[DD-PBE0 on HSE06 geometries] wurtzite GaN [P63mc], pair made of the Ga vacancy and N-site S, charge +1, spin 3/2, about C3v symmetry, nucleus: Ga with 4 N at 1.93 to 1.94 Å, 1.94 Å from the atom with the most spin, mean of 3 alike (remark: the ground state is unsure; the isotropic part lacks core polarization): gallium-69 contact hyperfine constant = -31.6 MHz, anisotropic part (A∥ − a_iso)/2 of the ⁶⁹Ga hyperfine interaction = 1.31 MHz
[rev-vdW-DF2] bilayer CaCl2 with CdI2-type layers stacked antiparallel in AbC AcB order, stacking listed bottom to top, anions in uppercase (remark: not checked against measurements): Ev vs. top-surface vacuum level = -8.199 eV, CBM vs. vacuum (top surface) = -2.753 eV
[binary-encounter-Bethe (BEB) theory on G0W0 levels//ωB97X-D3(BJ)] gaseous ReOF3, name: trifluorooxorhenium (remark: not checked against measurements): total electron-impact ionization cross section at 12 eV = 0.105 Å², total electron-impact ionization cross section at 15 eV = 0.353 Å², total electron-impact ionization cross section at 20 eV = 1.84 Å², total electron-impact ionization cross section at 30 eV = 4.72 Å², total electron-impact ionization cross section at 50 eV = 7.68 Å², total electron-impact ionization cross section at 70 eV = 8.89 Å²
[ωB97X-D3(BJ)] the gas-phase oxidative addition RuH2(PF3)3 + NH3 → RuH3(NH2)(PF3)3 (remark: a species has a lower, rearranged form; a species is a high-lying triplet, not what would really form): Hirshfeld charge on Ru in the product = 0.03 e